ωB97X-D3(BJ) predicts that the gas-phase ligand exchange Ti(N(CH3)2)2Cl2 + AlCl3 → Ti(N(CH3)2)Cl3 + Al(N(CH3)2)Cl2 has a distance between the Ti and N atoms of the reacting bond in the first reactant of 1.84 Å, a first-reactant Mayer bond order for the Ti–N bond that undergoes reaction of 1.15, a Ti Hirshfeld charge (first reactant) of 0.45 e, a length of the aluminum–chlorine bond that reacts in the second reactant of 2.07 Å, a MBO of the reacting Al–Cl bond in reactant 2 of 1.27 and a Hirshfeld (stockholder) charge of aluminum in the second reactant of 0.54 e.
ωB97X-D3(BJ) predicts that the gas-phase ligand exchange Ti(N(CH3)2)3Cp + Si2H6 → TiH(N(CH3)2)2Cp + CH3N(CH3)SiH2SiH3 has a distance between the Ti and N atoms of the reacting bond in the first reactant of 1.91 Å, a first-reactant Mayer bond order for the Ti–N bond that undergoes reaction of 1.00, a Ti Hirshfeld charge (first reactant) of 0.44 e, a length of the silicon–hydrogen bond that reacts in the second reactant of 1.49 Å, a MBO of the reacting Si–H bond in reactant 2 of 0.95 and a Hirshfeld atomic charge of Si at the reaction center in reactant 2 of 0.2 e.